Calculated properties

[ωB97M-V//ωB97X-D3(BJ)] gas-phase dissociative electron attachment e⁻ + AlCl2(NEt2) → AlCl(NEt2)⁻ + Cl (remark: not checked against measurements): thermochemical threshold energy at 0 K = 3.33 eV
[B2GP-PLYP-D3(BJ)//ωB97X-D3(BJ)] gas-phase dissociative electron attachment e⁻ + Mg(iPr-amd) → Mg + iPr-amd⁻, iPr-amd: N,N'-diisopropylacetamidinato (remark: not checked against measurements): thermochemical threshold energy at 0 K = 0.69 eV
[B2GP-PLYP-D3(BJ)//ωB97X-D3(BJ)] gas-phase negative ion formation via e⁻ + CH3Cl → CH2Cl⁻ + H (remark: not checked against measurements): thermochemical threshold energy at 0 K = 3.56 eV
[B2GP-PLYP-D3(BJ)//ωB97X-D3(BJ)] gas-phase dissociative electron attachment e⁻ + Al(SiMe3)Cl → Al(SiMe3)⁻ + Cl (remark: not checked against measurements): thermochemical threshold energy at 0 K = 3.50 eV
[B2GP-PLYP-D3(BJ)//ωB97X-D3(BJ)] PBr2 + F⁻ channel of DEA to gaseous PFBr2 (remark: not checked against measurements): thermochemical threshold energy at 0 K = 1.44 eV
[r²SCAN-D4//ωB97X-D3(BJ)] gas-phase dissociative ionization e⁻ + Ti(MeCp)I3 → TiI3⁺ + MeCp + 2 e⁻ (remark: not checked against measurements): thermochemical threshold energy at 0 K = 11.30 eV
[ωB97M-V//ωB97X-D3(BJ)] CoHF + H⁺ + 2e⁻ channel in the electron ionization of gas-phase CoH2F (remark: not checked against measurements; unsure, as CCSD(T) disagrees; a ground state's spin is unsure; a species has a lower, rearranged form): thermochemical threshold energy at 0 K = 14.15 eV
[B2GP-PLYP-D3(BJ)//ωB97X-D3(BJ)] gas-phase ion-pair formation e⁻ + InF3(NCMe) → InF3⁻ + MeCN⁺ + e⁻, NCMe: acetonitrile (remark: not checked against measurements): thermochemical threshold energy at 0 K = 10.74 eV
[ωB97M-V//ωB97X-D3(BJ)] gas-phase dissociative ionization e⁻ + ZrEtCl2 → ZrCl2 + C2H5⁺ + 2 e⁻ (remark: not checked against measurements): thermochemical threshold energy at 0 K = 11.00 eV
[CCSD(T)//ωB97X-D3(BJ)] the gas-phase ion-pair formation e⁻ + HfF2(NH2) → HfF2⁺ + NH2⁻ + e⁻ (remark: not checked against measurements): thermochemical threshold energy at 0 K = 11.38 eV
[ωB97M-V//ωB97X-D3(BJ)] gas-phase dissociative electron attachment e⁻ + SnH2(NMe3) → SnH2⁻ + NMe3 (remark: not checked against measurements): thermochemical threshold energy at 0 K = -0.11 eV
[ωB97M-V//ωB97X-D3(BJ)] gas-phase ion-pair formation e⁻ + CrO2Me2 → Cr(O)Me2⁺ + O⁻ + e⁻ (remark: not checked against measurements; unsure, as CCSD(T) disagrees; the double hybrid and the other functionals disagree): thermochemical threshold energy at 0 K = 11.78 eV
[PBE0-D3(BJ)//ωB97X-D3(BJ)] the gas-phase dissociative electron attachment e⁻ + InCl2(OSiH3) → InCl(OSiH3)⁻ + Cl (remark: not checked against measurements): thermochemical threshold energy at 0 K = 0.40 eV
[PBE0-D3(BJ)//ωB97X-D3(BJ)] gas-phase dissociative electron attachment e⁻ + SiMeF3 → SiF3 + CH3⁻ (remark: not checked against measurements): thermochemical threshold energy at 0 K = 4.30 eV
[CCSD(T)//ωB97X-D3(BJ)] gas-phase dissociative ionization e⁻ + SiH3(iPr) → SiH3 + iPr⁺ + 2 e⁻ (remark: not checked against measurements): thermochemical threshold energy at 0 K = 10.85 eV
[r²SCAN-D4//ωB97X-D3(BJ)] the gas-phase ion-pair formation e⁻ + GeMe(OMe) → GeMe⁺ + OCH3⁻ + e⁻ (remark: not checked against measurements): thermochemical threshold energy at 0 K = 9.44 eV